Simulation summary

Within r2SCAN meta-GGA, Ba2HgB2O6(100) surface (Aea2, #41) is found to have an IP of 5.23 eV.

Ag3PO4(110) surface (P-43n, #218) was studied in r2SCAN meta-GGA, where its IP equals 5.29 eV.

Within r2SCAN meta-GGA, Cd5GeAs2S4(116) surface (P-4m2, #115) is found to have an IP of 5.55 eV.

Within r2SCAN meta-GGA, GaMgAgSe3(010) surface (Cm, #8) is found to have an IP of 5.84 eV.